Calculated properties

At the GFN1-xTB (tight binding) level, ordered Sn0.1Si0.4Ge0.5 in R3m (-1.5% equibiaxial strain in (10-10), other strain components zero) shows an average DOS within approximately ±0.2 eV of the Fermi level of 0.058 states/eV per atom, a strain energy per atom of 6.088 meV atom⁻¹ and a mean biaxial stress (tension positive) of -2.751 GPa.
According to RPBE, Al2Cu3 in C2/m (+0.5% (001) biaxial strain) has an average DOS within approximately ±0.2 eV of the Fermi level of 0.209 states/eV per atom, a strain energy per atom of 0.222 meV atom⁻¹ and a mean biaxial stress (tension positive) of 0.499 GPa.
At the DFT (PBE) level, Cu4ZrSrSi4 in P4mm (at the lattice parameters of SrZrPd4Si4) shows an average DOS within approximately ±0.2 eV of the Fermi level of 0.292 states/eV per atom.
At the DFT (PBE) level, TaTiBa2O6 in P4/mmm (+2% (100) biaxial strain) shows an average DOS within approximately ±0.2 eV of the Fermi level of 0.258 states/eV per atom, a strain energy per atom of 10.20 meV atom⁻¹ and a mean biaxial stress (tension positive) of 5.915 GPa.
According to DFT-LDA, AlRuBi2O6 in Fm-3m (pressure: 2 GPa) has an average DOS within approximately ±0.2 eV of the Fermi level of 0.451 states/eV per atom.
At the r2SCAN meta-GGA level, A15 PbV3 in Pm-3n shows an average DOS within approximately ±0.2 eV of the Fermi level of 1.276 states/eV per atom.
At the DFT (PBE) level, AlNb2C MAX phase (+1% (11-20) biaxial strain) shows an average DOS within approximately ±0.2 eV of the Fermi level of 0.404 states/eV per atom.
According to revPBE+D3(BJ), ordered InP0.5Sb0.5 in R3m has an average DOS within approximately ±0.2 eV of the Fermi level of 0.041 states/eV per atom, an arithmetic mean of the Voigt and Reuss shear moduli of 22.76 GPa, a Hill-averaged Young's modulus of 59.52 GPa, an elastic tensor component C11 of 85.65 GPa, an elastic tensor component C12 of 36.06 GPa and an elastic tensor component C13 of 30.76 GPa.
At the r2SCAN meta-GGA level, ordered Ta1.5Nb1.5Ge in R32 (uniaxial strain ∥ [0001]: +1.5%) shows an average DOS within approximately ±0.2 eV of the Fermi level of 1.129 states/eV per atom.
According to DFT (PBEsol), a free-standing 2D crystal of TaZrMoS6 (at the lattice parameters of MoZrTaSe6) has an average DOS within approximately ±0.2 eV of the Fermi level of 0.616 states/eV per atom and a maximum site-projected spin moment of 0.698 Bohr magnetons.
At the DFT-LDA level, Pd in Fm-3m shows an average DOS within approximately ±0.2 eV of the Fermi level of 2.047 states/eV per atom and a mean Fermi speed of 3.097 10⁵ m/s.
According to GFN1-xTB (tight binding), WNbS4 in P-6m2 (shear strain of +2.25% between the [1-100] and [11-20] directions) has an average DOS within approximately ±0.2 eV of the Fermi level of 0.737 states/eV per atom, a strain energy per atom of 1.469 meV atom⁻¹ and a tangential stress of 1.277 GPa.
At the DFT (PBE) level, Nb2SrBaO6 in P4/mmm (remark: doubtful) shows an average DOS within approximately ±0.2 eV of the Fermi level of 0.246 states/eV per atom.
According to DFT (PBE), Ta2NbTi2C5 in R3m (-0.5% (0001) biaxial strain) has an average DOS within approximately ±0.2 eV of the Fermi level of 0.306 states/eV per atom, a strain energy per atom of 1.036 meV atom⁻¹ and a mean biaxial stress (tension positive) of -3.023 GPa.
According to DFT-LDA, Sn3C2 in Imm2 has an average DOS within approximately ±0.2 eV of the Fermi level of 0.430 states/eV per atom.
According to r2SCAN meta-GGA, Ni2PtCo in Cmmm has an average DOS within approximately ±0.2 eV of the Fermi level of 0.820 states/eV per atom, a mean Fermi speed of 3.392 10⁵ m/s, a degree of spin polarisation around EF of -61.28 % and a maximum site-projected spin moment of 2.067 Bohr magnetons.
At the DFT (PBEsol) level, MoReO6 in P4/mmm (-1% (001) biaxial strain) shows an average DOS within approximately ±0.2 eV of the Fermi level of 0.148 states/eV per atom.
According to DFT (PBEsol), L12 Ir3Ta (+1.5% (001) biaxial strain) has an average DOS within approximately ±0.2 eV of the Fermi level of 0.377 states/eV per atom, a mean Fermi speed of 5.989 10⁵ m/s, a strain energy per atom of 11.83 meV atom⁻¹ and a mean biaxial stress (tension positive) of 8.593 GPa.
At the WC level, Al2Ni in Fm-3m shows an average DOS within approximately ±0.2 eV of the Fermi level of 0.432 states/eV per atom and a mean Fermi speed of 8.928 10⁵ m/s.
At the DFT (PBEsol) level, Pd3PtGe4 in Pm shows an average DOS within approximately ±0.2 eV of the Fermi level of 0.291 states/eV per atom.
According to DFT-LDA, Mo4N3 in I4/mmm has an average DOS within approximately ±0.2 eV of the Fermi level of 0.862 states/eV per atom.
At the DFT (PBEsol) level, C15 ZrMo2 in Fd-3m (+1.6% uniaxial strain along [110], other dimensions held) shows an average DOS within approximately ±0.2 eV of the Fermi level of 0.554 states/eV per atom, a strain energy per atom of 3.852 meV atom⁻¹ and a stress along the uniaxial loading direction (positive for tension) of 4.451 GPa.
At the DFT (PBEsol) level, ZnPtY2 in P4/mmm (+1% (001) biaxial strain) shows an average DOS within approximately ±0.2 eV of the Fermi level of 0.603 states/eV per atom, a mean Fermi speed of 4.766 10⁵ m/s, a strain energy per atom of 1.953 meV atom⁻¹ and a mean biaxial stress (tension positive) of 1.518 GPa.
According to LAK, Ga2MnLa in P4/mmm has an average DOS within approximately ±0.2 eV of the Fermi level of 0.421 states/eV per atom, a mean Fermi speed of 4.918 10⁵ m/s, a degree of spin polarisation around EF of -16.90 % and a maximum site-projected spin moment of 3.796 Bohr magnetons.
At the DFT (PBEsol) level, Al2CuRbO4 in P-6m2 (pressure: 9 GPa) shows an average DOS within approximately ±0.2 eV of the Fermi level of 0.165 states/eV per atom.
According to DFT-LDA, 1T-TiSe2 (+1% (0001) biaxial strain) has an average DOS within approximately ±0.2 eV of the Fermi level of 0.325 states/eV per atom, a mean Fermi speed of 4.038 10⁵ m/s, a strain energy per atom of 1.733 meV atom⁻¹ and a mean biaxial stress (tension positive) of 1.470 GPa.
At the DFT (PBE) level, cubic perovskite CrBaO3 (remark: not the ground state) shows an average DOS within approximately ±0.2 eV of the Fermi level of 0.671 states/eV per atom, a degree of spin polarisation around EF of 98.88 % and a maximum site-projected spin moment of 1.767 Bohr magnetons.
According to DFT-LDA, ReMoTe4 in P-6m2 has an average DOS within approximately ±0.2 eV of the Fermi level of 0.640 states/eV per atom and a maximum site-projected spin moment of 0.000 Bohr magnetons.
According to LAK, CaNi2Si2 in I4/mmm has an average DOS within approximately ±0.2 eV of the Fermi level of 0.560 states/eV per atom.
According to LAK, anti-ThCr2Si2-type BiGd2O2 has an average DOS within approximately ±0.2 eV of the Fermi level of 0.126 states/eV per atom, a degree of spin polarisation around EF of -2.27 % and a maximum site-projected spin moment of 6.712 Bohr magnetons.
At the r2SCAN meta-GGA level, Al3Cu4Ag3 in P3m1 (+1.5% (0001) biaxial strain) shows an average DOS within approximately ±0.2 eV of the Fermi level of 0.211 states/eV per atom and a mean biaxial stress (tension positive) of 2.718 GPa.
At the r2SCAN+rVV10 level, Ti4CN3 in Cmmm (-2% (001) biaxial strain) shows an average DOS within approximately ±0.2 eV of the Fermi level of 0.350 states/eV per atom.